{"formula": "Ba1 Nb1 O6 V1(10-10) surface", "sg": "P3", "case": "half a plane of BaO2 termination above V, from the bulk band edges", "xc": "DFT-HSE06", "CBM depth below vacuum [eV]": 3.09}
{"formula": "Dy1 O1 P1 Zn1(10-14) surface", "sg": "R-3m", "case": "ZnO termination above P, from the bulk band edges", "xc": "DFT-HSE06", "remark": "4f levels left out", "CBM depth below vacuum [eV]": 2.54}
{"formula": "Cd2OS", "sg": "Cm", "case": "(30-1) surface, ending in Cd over CdO2S2, from the bulk band edges", "xc": "DFT-r2SCAN", "CBM depth below vacuum [eV]": 5.31}
{"formula": "Ba2 Ca1 Se4 Sr1(10-1) surface", "sg": "P2/m", "case": "Se termination above BaSr, from the bulk band edges", "xc": "DFT-HSE06", "CBM depth below vacuum [eV]": 1.99}